Simulation summary

DFT-r2SCAN run on Sr2NiHfS5 (space group Cmc21) finished: average QTAIM charge of Sr = 1.55 e, average QTAIM charge of Ni = 0.74 e, average QTAIM charge of Hf = 2.25 e, average QTAIM charge of S = -1.22 e